First-principles data

bare Mo(110), reaction Hf(NMe2)4 → Hf(NMe2)3* + NMe2* (Hf(NMe2)4 = tetrakis(dimethylamido)hafnium) at a full inhibitor layer of acetylacetone (enol) (bound by Hacac → C5H7O2* + ½ H2; 3.3 per nm²), 1.54 nm² cell, gas at 10 Pa; transition-state theory on r²SCAN+rVV10 (remark: not checked against measurements; from a constrained structure, not a true saddle; the inhibitors move aside, over an unknown barrier; with estimated vibrations); log10 of the pre-exponential factor for the reaction from the adsorbed state in s⁻¹ at 250 °C 9.0; log10 of the first-order rate constant for reaction of the adsorbed species, in s⁻¹, at 250 °C -36.0
W(110) (clean surface), reaction Hf(NMe2)4 → Hf(NMe2)3* + NMe2* (Hf(NMe2)4 = tetrakis(dimethylamido)hafnium) at a full inhibitor layer of pyrrole (bound by pyrrole → C4H4N* + ½ H2; 4.7 per nm²), cell footprint 1.48 nm², gas pressure set to 10 Pa; transition-state theory on r²SCAN+rVV10 (remark: not checked against measurements; from a constrained structure, not a true saddle; with estimated vibrations); log10 of the pre-exponential factor for the reaction from the adsorbed state in s⁻¹ at 250 °C 8.2; log10 of the first-order rate constant for reaction of the adsorbed species, in s⁻¹, at 250 °C -39.7
amorphous Al2O3 with 7.2 OH/nm², reaction O-[C3H9Si]* + Hf(NMe2)4 → O-Hf(NMe2)3* + [C3H9Si]NMe2 (Hf(NMe2)4 = tetrakis(dimethylamido)hafnium) at a full inhibitor layer of (dimethylamino)trimethylsilane (bound by SiMe3(NMe2) + H* → SiC3H9* + C2H7N; 2.7 per nm²), cell footprint 1.11 nm², gas pressure set to 10 Pa; transition-state theory on r²SCAN+rVV10 (remark: not checked against measurements; from a constrained structure, not a true saddle; one patch of a glass that a learned potential made; the slab has a lower form; the true top may be higher; with estimated vibrations); log10 of the pre-exponential factor for the reaction from the adsorbed state in s⁻¹ at 250 °C 9.9; log10 of the first-order rate constant for reaction of the adsorbed species, in s⁻¹, at 250 °C -12.0
Cu(111) (clean surface), reaction HfCp(NMe2)3 → C11H22HfN3* + H* (by C-H scission; HfCp(NMe2)3 = (cyclopentadienyl)tris(dimethylamido)hafnium) at a full inhibitor layer of butylphosphonic acid (bound by BuPO3H2 → PC4H10O3* + ½ H2; 5.4 per nm²), less one molecule per cell,, cell footprint 1.48 nm², gas pressure set to 10 Pa; transition-state theory on r²SCAN+rVV10 (remark: not checked against measurements; a surface atom is drawn up, over an unknown barrier; from a constrained structure, not a true saddle; the inhibitors move aside, over an unknown barrier; the reference layer relaxed to a lower form; with estimated vibrations); log10 of the pre-exponential factor for the reaction from the adsorbed state in s⁻¹ at 250 °C 12.7; log10 of the first-order rate constant for reaction of the adsorbed species, in s⁻¹, at 250 °C -15.6
amorphous SiO2 with 4.1 OH/nm², reaction O-H* + Mo(cht)(CO)3 → O-Mo(CO)3(cht·H)* (Mo(cht)(CO)3 = tricarbonyl(cycloheptatriene)molybdenum) at a full inhibitor layer of trimethoxy(propyl)silane (bound by Si(nPr)(OMe)3 + H* → SiC5H13O2* + CH4O; 2.8 per nm²), less one molecule per cell,, cell footprint 1.45 nm², gas pressure set to 10 Pa; transition-state theory on r²SCAN+rVV10 (remark: not checked against measurements; an unconfirmed saddle; one patch of a glass that a learned potential made; the slab has a lower form; with estimated vibrations); log10 of the pre-exponential factor for the reaction from the adsorbed state in s⁻¹ at 250 °C 12.6; log10 of the first-order rate constant for reaction of the adsorbed species, in s⁻¹, at 250 °C -0.8
bare Ru(0001), reaction [C6H5N]H* + RuCp2 → [C6H5N]Ru(C5H5)* + CpH (RuCp2 = bis(cyclopentadienyl)ruthenium) at a full inhibitor layer of aniline (bound by aniline → C6H6N* + ½ H2; 1.9 per nm²), 1.57 nm² cell, gas at 10 Pa; transition-state theory on r²SCAN+rVV10 (remark: not checked against measurements; with estimated vibrations); log10 of the pre-exponential factor for the reaction from the adsorbed state in s⁻¹ at 250 °C 12.1; log10 of the first-order rate constant for reaction of the adsorbed species, in s⁻¹, at 250 °C -10.5
hydroxylated monoclinic ZrO2(-111), with 4.5 bridging OH per nm², reaction C6H6N* + H2 → aniline + H* at a full inhibitor layer of aniline (bound by aniline + OH* → C6H6N* + H2O; 2.3 per nm²), 1.33 nm² cell, gas at 10 Pa; transition-state theory on r²SCAN+rVV10 (remark: this method missed its lab check on layers' densities and losses; with estimated vibrations); log10 of the pre-exponential factor for the reaction from the adsorbed state in s⁻¹ at 250 °C 10.3; log10 of the first-order rate constant for reaction of the adsorbed species, in s⁻¹, at 250 °C 2.7
disordered RuO2 on Ru(0001) with an OH density of 3.8 nm⁻² (ruthenium native-oxide model), reaction O-[C3H9Si]* + Ru(EtCp)2 → O-Ru(EtCp)* + [C3H9Si]EtCp (Ru(EtCp)2 = bis(ethylcyclopentadienyl)ruthenium) at a full inhibitor layer of (dimethylamino)trimethylsilane (bound by SiMe3(NMe2) + H* → SiC3H9* + C2H7N; 2.5 per nm²), less one molecule per cell,, cell footprint 1.57 nm², gas pressure set to 10 Pa; transition-state theory on r²SCAN+rVV10 (remark: not checked against measurements; a structure isn't fully relaxed; from a constrained structure, not a true saddle; one patch of a glass that a learned potential made; other bonds change too; with estimated vibrations); log10 of the pre-exponential factor for the reaction from the adsorbed state in s⁻¹ at 250 °C 12.6; log10 of the first-order rate constant for reaction of the adsorbed species, in s⁻¹, at 250 °C -23.0
amorphous Si3N4 with 4.3 F and 4.3 NH per nm², reaction F* + aniline → NHPh* + HF, 1.16 nm² cell, gas at 10 Pa; transition-state theory on r²SCAN+rVV10 (remark: this method missed its lab check on sticking probabilities; its edge-sharing tetrahedra may be unusually reactive; one patch of a glass that a learned potential made; the slab has a lower form; with estimated vibrations); log10 of the pre-exponential factor for the reaction from the adsorbed state in s⁻¹ at 250 °C 12.8; log10 of the first-order rate constant for reaction of the adsorbed species, in s⁻¹, at 250 °C -2.4
Cu2O(100) with 5.6 bridging OH per nm² (a model of copper's native oxide), reaction O-H* + Mo(NtBu)2(NMe2)2 → O-Mo(NtBu)(NHtBu)(NMe2)2* (Mo(NtBu)2(NMe2)2 = bis(tert-butylimido)bis(dimethylamido)molybdenum), 1.43 nm² cell, gas at 10 Pa; transition-state theory on r²SCAN+rVV10 (remark: this method missed its lab check on sticking probabilities; a higher saddle may lie on the way; an unconfirmed saddle; from a constrained structure, not a true saddle; with estimated vibrations); log10 of the pre-exponential factor for the reaction from the adsorbed state in s⁻¹ at 250 °C 12.0; log10 of the first-order rate constant for reaction of the adsorbed species, in s⁻¹, at 250 °C 5.9
wurtzite CoO(0001) with 5.7 bridging OH per nm² (a model of cobalt's native oxide), reaction [C2H3O2]* + Hf(NMe2)4 → NMe2* + [C2H3O2]Hf(NMe2)3* (Hf(NMe2)4 = tetrakis(dimethylamido)hafnium) at a full inhibitor layer of acetic acid (bound by AcOH + OH* → C2H3O2* + H2O; 5.7 per nm²), less one molecule per cell,, 1.40 nm² cell, gas at 10 Pa; transition-state theory on r²SCAN+rVV10 (remark: not checked against measurements; from a constrained structure, not a true saddle; other bonds change too; the top may be a constrained point on the way into the layer; with estimated vibrations); log10 of the pre-exponential factor for the reaction from the adsorbed state in s⁻¹ at 250 °C 8.0; log10 of the first-order rate constant for reaction of the adsorbed species, in s⁻¹, at 250 °C -10.0
clean TiN(100), reaction [C6H6N]* + Ru(tmm)(CO)3 → [C6H6N]Ru(tmm)(CO)2* + CO (Ru(tmm)(CO)3 = tricarbonyl(trimethylenemethane)ruthenium) at a full inhibitor layer of aniline (bound by aniline → C6H6N* + ½ H2; 4.5 per nm²), less one molecule per cell,, cell footprint 1.78 nm², gas pressure set to 10 Pa; transition-state theory on r²SCAN+rVV10 (remark: not checked against measurements; an unconfirmed saddle; with estimated vibrations); log10 of the pre-exponential factor for the reaction from the adsorbed state in s⁻¹ at 250 °C 13.1; log10 of the first-order rate constant for reaction of the adsorbed species, in s⁻¹, at 250 °C -9.6
amorphous TiO2 with 4.1 OH/nm², reaction O-H* + Ru(tmm)(CO)3 → O-Ru(CO)3(tmm·H)* (Ru(tmm)(CO)3 = tricarbonyl(trimethylenemethane)ruthenium) at a full inhibitor layer of butanethiol (bound by BuSH + OH* → C4H9S* + H2O; 2.7 per nm²), cell footprint 1.46 nm², gas pressure set to 10 Pa; transition-state theory on r²SCAN+rVV10 (remark: not checked against measurements; a higher saddle may lie on the way; a surface atom is drawn up, over an unknown barrier; an unconfirmed saddle; one patch of a glass that a learned potential made; with estimated vibrations); log10 of the pre-exponential factor for the reaction from the adsorbed state in s⁻¹ at 250 °C 12.7; log10 of the first-order rate constant for reaction of the adsorbed species, in s⁻¹, at 250 °C -4.1
Pt(111) (clean surface), reaction Hf(NMe2)4 → Hf(NMe2)3* + NMe2* (Hf(NMe2)4 = tetrakis(dimethylamido)hafnium) at a full inhibitor layer of acetylacetone (enol) (bound by Hacac → C5H7O2* + ½ H2; 2.4 per nm²), cell footprint 1.67 nm², gas pressure set to 10 Pa; transition-state theory on r²SCAN+rVV10 (remark: not checked against measurements; from a constrained structure, not a true saddle; other bonds change too; the inhibitors move aside, over an unknown barrier; with estimated vibrations); log10 of the pre-exponential factor for the reaction from the adsorbed state in s⁻¹ at 250 °C 11.7; log10 of the first-order rate constant for reaction of the adsorbed species, in s⁻¹, at 250 °C -2.6
amorphous HfO2 with 6.7 OH per nm², reaction O-[C3H7Cl2Si]* + HfCp(NMe2)3 → O-Hf(C5H5)(NMe2)2* + [C3H7Cl2Si]NMe2 (HfCp(NMe2)3 = (cyclopentadienyl)tris(dimethylamido)hafnium) at a full inhibitor layer of trichloro(propyl)silane (bound by Si(nPr)Cl3 + H* → SiC3H7Cl2* + HCl; 2.5 per nm²), 1.19 nm² cell, gas at 10 Pa; transition-state theory on r²SCAN+rVV10 (remark: not checked against measurements; from a constrained structure, not a true saddle; one patch of a glass that a learned potential made; with estimated vibrations); log10 of the pre-exponential factor for the reaction from the adsorbed state in s⁻¹ at 250 °C 8.1; log10 of the first-order rate constant for reaction of the adsorbed species, in s⁻¹, at 250 °C -26.8
Co(0001) (clean surface), reaction Ru(tmm)(CO)3 → Ru(tmm)(CO)2* + CO* (Ru(tmm)(CO)3 = tricarbonyl(trimethylenemethane)ruthenium) at a full inhibitor layer of acetylacetone (enol) (bound by Hacac → C5H7O2* + ½ H2; 2.7 per nm²), less one molecule per cell,, cell footprint 1.47 nm², gas pressure set to 10 Pa; transition-state theory on r²SCAN+rVV10 (remark: not checked against measurements; a higher saddle may lie on the way; from a constrained structure, not a true saddle; with estimated vibrations); log10 of the pre-exponential factor for the reaction from the adsorbed state in s⁻¹ at 250 °C 13.1; log10 of the first-order rate constant for reaction of the adsorbed species, in s⁻¹, at 250 °C 7.3
clean (001) surface of C54-TiSi2, reaction [C5H4N]* + Ru(tmm)(CO)3 → [C5H4N]Ru(tmm)(CO)2* + CO (Ru(tmm)(CO)3 = tricarbonyl(trimethylenemethane)ruthenium) at a full inhibitor layer of pyridine (bound by pyridine → C5H4N* + H*; 3.8 per nm²), cell footprint 1.57 nm², gas pressure set to 10 Pa; transition-state theory on r²SCAN+rVV10 (remark: not checked against measurements; from a constrained structure, not a true saddle; the slab has a lower form; with estimated vibrations); log10 of the pre-exponential factor for the reaction from the adsorbed state in s⁻¹ at 250 °C 11.4; log10 of the first-order rate constant for reaction of the adsorbed species, in s⁻¹, at 250 °C -29.4
amorphous Si2N2O (1.7 NH2/nm², 3.4 OH/nm², 3.4 NH/nm²), reaction N-H* + PH2(tBu) → N-PH2* + isobutane (PH2(tBu) = (tert-butyl)phosphine), cell footprint 1.18 nm², gas pressure set to 10 Pa; transition-state theory on r²SCAN+rVV10 (remark: this method missed its lab check on sticking probabilities; its edge-sharing tetrahedra may be unusually reactive; one patch of a glass that a learned potential made; the slab has a lower form; with estimated vibrations); log10 of the pre-exponential factor for the reaction from the adsorbed state in s⁻¹ at 250 °C 11.5; log10 of the first-order rate constant for reaction of the adsorbed species, in s⁻¹, at 250 °C -18.5
Si(100)-(2×1) with H-Si-Si-H surface dimers (one H per dimer atom), reaction Si-H* + SiH3Cl → Si-SiH2Cl* + H2, cell footprint 1.18 nm², gas pressure set to 10 Pa; transition-state theory on r²SCAN+rVV10 (remark: this method missed its lab check on sticking probabilities; with estimated vibrations); log10 of the pre-exponential factor for the reaction from the adsorbed state in s⁻¹ at 250 °C 12.8; log10 of the first-order rate constant for reaction of the adsorbed species, in s⁻¹, at 250 °C -5.9